Simulation summary

According to HISS, a gallium dangling bond back-bonded to three nitrogen atoms near the interface of SiO2 on polar GaN faces (0.7 Å into the GaN from interface 1, the Ga face, (0001), of GaN against SiO2, total charge 0, reaction: among the atoms of Ga• + H2S, a step that breaks Ga-O, Ga-O and S-H and forms Ga-H and Ga-S) (remark: one path at one site in one model; not checked against measurements) has an energy of the reaction-path starting point relative to the neutral dangling bond and H2S at infinite separation of 0.86 eV and a final-state energy relative to the isolated neutral dangling bond and gas-phase H2S of -0.45 eV.
According to HSE, a threefold-coordinated Si atom bonded to two O and one Si near the interface of SiO2 on Si0.75Ge0.25(110) strained to the in-plane lattice constant of Si (1.4 Å into the amorphous SiO2 from interface 1, total charge 0, reaction: Si• + H2S → Si-SH + H) (remark: one path at one site in one model; the bonds that change differ from those named; the released atom ends up bonded, not free; an end point may not be fully relaxed; the path dips below its start; not checked against measurements) has an energy of the reaction-path starting point relative to the neutral dangling bond and H2S at infinite separation of 0.83 eV.
At the HSE level, unsaturated Si bond on an Si atom bonded to one Ge, one O and one Si near the interface of HfO2/SiO2 on Si0.5Ge0.5(001) with the in-plane lattice constant of Si (0.7 Å into the Si0.5Ge0.5 from interface 1, the upper (001) face of Si0.5Ge0.5 against SiO2, total charge 0, reaction: among the atoms of Si• + H2S, a step that breaks Ge-Si, Hf-S and S-H and forms Si-H and Si-S) (remark: one path at one site in one model; not checked against measurements) shows an energy of the reaction-path starting point relative to the neutral dangling bond and H2S at infinite separation of -0.74 eV and a final-state energy relative to the isolated neutral dangling bond and gas-phase H2S of -0.62 eV.
According to LC-ωPBE, a gallium dangling bond back-bonded to three nitrogen atoms near the interface of SiO2 on polar Al0.25Ga0.75N faces (0.6 Å into the Al0.25Ga0.75N from interface 1, the metal face, (0001), of Al0.25Ga0.75N against SiO2, total charge 0, reaction: among the atoms of Ga• + H2S, a step that breaks Ga-O and S-H and forms Al-S, Ga-O and O-H) (remark: one path at one site in one model; not checked against measurements) has an energy of the reaction-path starting point relative to the neutral dangling bond and H2S at infinite separation of -0.32 eV and a final-state energy relative to the isolated neutral dangling bond and gas-phase H2S of -0.38 eV.